Calculated properties

formula	space group	case	functional	remark	result
orthorhombic In₃N₈Sc₃Y₂	#35	-	r2SCAN	-	formation energy from the elements -1.24 eV per atom
SnSSe	C2/m	sheet, 1 layer	rev-vdW-DF2	doubtful	m_h* (harmonic average over directions) 0.491 mₑ